Simulation summary

With PW91, we obtain for LaYScAlO6 (R3) (remark: doubtful: it includes the strain energy of another functional's geometry) an energy of mixing ΔE_mix (reference states: La2ScAlO6 and Y2ScAlO6, both in space group R-3) of 5.753 meV per atom.